DFT results

Task: estimate the r2SCAN result for ZrSiN2O (space group Cc) (remark: without LO-TO splitting).
Answer: top optical phonon 1032 cm-1

Q: What does PBEsol give for ordered NbW$_{0.5}$Mo$_{0.5}$ (space group C2/m, No. 12)?
A: The volume is 16 Å³/atom.